Calculated properties

We ran r2SCAN+rVV10 on BiVMoO7 (P21) and found that its ρ is 6.31 g cm⁻³, its decomposition energy ΔEd (compound minus competing phases) is 90 meV per atom and its atomisation energy per atom is 5.39 eV per atom.
We ran r2SCAN+U+rVV10 on sodium iron oxide (Na2Fe3O6) (No. 12) and found that its ρ is 4.12 g cm⁻³ and its decomposition energy ΔEd (compound minus competing phases) is 55 meV per atom.